- monoclinic TaNb₃N₄ (space group P2₁/m): SevenNet-l3i5 (machine-learned potential) lowest optical phonon frequency at Γ (imaginary shown as negative) 43.80 cm⁻¹
- cubic Sn₃As₄ (space group P4̄3m), pressure: 2 GPa: LDA lowest optical phonon frequency at Γ (imaginary shown as negative) 58.49 cm⁻¹
- cubic FeCo₂Pb (space group Fm3̄m): SevenNet-0 (machine-learned potential) lowest optical phonon frequency at Γ (imaginary shown as negative) 138.8 cm⁻¹
- Pb4HgTe5 (space group I4/mmm): GFN1-xTB (tight binding) lowest optical phonon frequency at Γ (imaginary shown as negative) 20.26 cm⁻¹